compound, case, method, remark, harmonic wavenumber [cm-1]
H-terminated Si(001)-(2×1), "band of the rock of BH2 bonded to Ge and Si (mixed with the bend of SiH bonded to three Si; one mode per cell) at the reacting site after the step BH3(g) + H* → BH2* + H2(g) (at a surface Ge atom next to Si), 2.4 nm² per periodic cell", rev-vdW-DF2, the product may have lower forms, 581